ordered Hf0.5Zr0.5O2 in Pc, no. 7, C_O–Y_Zr, polar orthorhombic phase, Hf and Zr in alternate (001) planes, charge 0, spin 1/2, on the O site with 2 Hf and 1 Zr at a mean 2.11 Å, about C1 symmetry, nucleus: Hf with 6 O at 2.05 to 2.24 Å and 1 C at 2.17 Å, 2.17 Å from the atom with the most spin by HSE06 (remark: this charge is never the stable one; the isotropic part lacks core polarization) → Hf-177 isotropic HFCC -14.2 MHz, ¹⁷⁷Hf dipolar HFC A_dip (A∥ = A_iso + 2A_dip) -0.62 MHz
HfO2 in Pca21, no. 29, La_Hf–Si_Hf, charge 0, spin 1/2, about C1 symmetry, nucleus: Hf with 7 O at 2.05 to 2.23 Å, 2.23 Å from the atom with the most spin by r2SCAN on HSE06 geometries (remark: a lower, rearranged state exists; the electron may be partly the host's own; the isotropic part lacks core polarization) → Hf-177 isotropic HFCC -16.1 MHz, ¹⁷⁷Hf dipolar HFC A_dip (A∥ = A_iso + 2A_dip) -0.59 MHz
alpha-quartz GeO2, Hf_Ge–Hf_Ge, charge +1, spin 1/2, about C1 symmetry, nucleus: Hf with 5 O at 1.92 to 2.28 Å, part of the defect, 2.13 Å from the atom with the most spin by HSE06 (remark: a lower, rearranged state exists; the isotropic part lacks core polarization) → Hf-177 isotropic HFCC -30.1 MHz, ¹⁷⁷Hf dipolar HFC A_dip (A∥ = A_iso + 2A_dip) -0.54 MHz
sapphire (Al2O3), Hf_Al–Hf_Al, charge 0, spin 1, about Ci symmetry, nucleus: Hf with 6 O at 2.05 to 2.17 Å, part of the defect and with the most spin, mean of 2 alike by DD-PBE0 on HSE06 geometries (remark: hardly checked against measurements for such a metal; the ground state is unsure; the orbital term is left out, and may be large; the isotropic part lacks core polarization) → Hf-177 isotropic HFCC 14.0 MHz, ¹⁷⁷Hf dipolar HFC A_dip (A∥ = A_iso + 2A_dip) 7.85 MHz
HfO4Si in I41/amd, no. 141, Si_Hf–V_O, charge -1, spin 1/2, about C1 symmetry, nucleus: Hf with 7 O at 2.06 to 2.32 Å, 3.92 Å from the atom with the most spin by DD-PBE0 on HSE06 geometries (remark: the isotropic part lacks core polarization) → Hf-177 isotropic HFCC 2.12 MHz, ¹⁷⁷Hf dipolar HFC A_dip (A∥ = A_iso + 2A_dip) 0.76 MHz
AlN, Hf_Al–Sc_Al, charge 0, spin 1/2, about C1 symmetry, nucleus: Hf with 4 N at 2.02 to 2.09 Å, part of the defect, 3.02 Å from the atom with the most spin by r2SCAN on HSE06 geometries (remark: hardly checked against measurements for such a metal; the isotropic part lacks core polarization) → Hf-177 isotropic HFCC 81.4 MHz, ¹⁷⁷Hf dipolar HFC A_dip (A∥ = A_iso + 2A_dip) 24.0 MHz
alpha-quartz O2Si, Ge_Si–Hf_Si, charge -1, spin 1/2, about C1 symmetry, nucleus: Hf with 5 O at 1.92 to 2.55 Å, part of the defect, 3.14 Å from the atom with the most spin by HSE06 (remark: a lower, rearranged state exists; the isotropic part lacks core polarization) → Hf-177 isotropic HFCC 3.75 MHz, ¹⁷⁷Hf dipolar HFC A_dip (A∥ = A_iso + 2A_dip) 0.25 MHz